Q: What does r2SCAN+rVV10 give for Zr₃PtS₄Te₄ (space group P2/m, #10) (remark: doubtful: the result may have an error that comes from the set-up or the analysis)?
A: The average distance from the Zr site to its first coordination shell is 2.707 angstrom.

Task: estimate the r2SCAN meta-GGA result for Zr3Ni4Zn2 (space group C2/m).
Answer: average distance from the Zr site to its first coordination shell 2.870 angstrom

Q: What does r2SCAN meta-GGA give for Zr₃Ni₂Si₃Ge (space group Cm, #8)?
A: The average distance from the Zr site to its first coordination shell is 2.923 angstrom.

Q: What does r2SCAN meta-GGA give for ZrTi5Sn2O (space group Cm)?
A: The average distance from the Zr site to its first coordination shell is 2.279 angstrom.